Simulation summary

scalar-relativistic r²SCAN run on an isolated pair of neutral Be and Si atoms, lowest electronic state found, spin-unrestricted (remark: spin-contaminated, so the true ground state's may differ) finished: Nα − Nβ at R = 1.5 Å = 2, Nα − Nβ at R = 1.6 Å = 2, Nα − Nβ at R = 1.8 Å = 2, Nα − Nβ at R = 2 Å = 2
scalar-relativistic r²SCAN run on single gas-phase pair of neutral Na and Kr atoms, most stable electronic state found within the spin-unrestricted approach finished: Nα − Nβ at R = 3 Å = 1, Nα − Nβ at R = 3.25 Å = 1, Nα − Nβ at R = 3.5 Å = 1